DFT results

monoclinic BiAsSb2S6 in Cm was studied in r²SCAN+D3(BJ), where its formation energy per atom equals -0.31 eV atom⁻¹.
Within DFT (PBEsol), orthorhombic ordered Zr0.5Ti0.5Ge in Amm2 (remark: doubtful: it includes the strain energy of another functional's geometry) is found to have a formation energy per atom of -0.59 eV atom⁻¹.
rhombohedral scandium aluminate (ScAlO3) in R3c was studied in DFT (PBE) (remark: doubtful: it includes the strain energy of another functional's geometry), where its formation energy per atom equals -3.23 eV atom⁻¹.
Within PBE+D3(BJ), monoclinic PtSn2S2Se4 in Cm is found to have a formation energy per atom of -0.42 eV atom⁻¹.
BeHg2Zn in P21 was studied in PW91 (remark: doubtful: it includes the strain energy of another functional's geometry), where its formation energy per atom equals 0.28 eV atom⁻¹.
Within DFT-LDA, monoclinic ordered In0.5Al0.5Se in Cm (remark: doubtful: it includes the strain energy of another functional's geometry) is found to have a formation energy per atom of -0.54 eV atom⁻¹.
Within DFT (PBEsol), tetragonal Ru2NbTi in P4/mmm is found to have a formation energy per atom of -0.48 eV atom⁻¹.
Within PW91, a sheet of GeBi2Te4 in R3m (1 layer) (remark: doubtful: it includes the strain energy of another functional's geometry) is found to have a formation energy per atom of -0.17 eV atom⁻¹.
An isolated sheet of rhombohedral BiSnSbTe4 in R3m (1 layer) was studied in DFT-LDA, where its formation energy per atom equals -0.13 eV atom⁻¹.
Within r²SCAN+rVV10, monoclinic Mo3S4SeTe in Cm (remark: doubtful: it includes the strain energy of another functional's geometry) is found to have a formation energy per atom of -0.87 eV atom⁻¹.
Within DFT (PBEsol), monoclinic ordered Cd0.25Mg0.75O in Pm is found to have a formation energy per atom of -2.27 eV atom⁻¹.
monoclinic AlGaInSbAs2 in C2 was studied in MACE-MPA-0 (machine-learned potential), where its formation energy per atom equals -0.26 eV atom⁻¹.
Within r2SCAN meta-GGA, rhombohedral GeSiCSn in R3m is found to have a formation energy per atom of 0.34 eV atom⁻¹.
Ge4Si3C in Cm was studied in PET-OMat-S (machine-learned potential), where its formation energy per atom equals 0.26 eV atom⁻¹.
rhombohedral ordered Na0.5Li0.5Ta0.5Nb0.5O3 in R3 was studied in DFT (PBE), where its formation energy per atom equals -2.62 eV atom⁻¹.
Within r2SCAN meta-GGA, monoclinic WMg3O6 in P2_1/c is found to have a formation energy per atom of -2.76 eV atom⁻¹.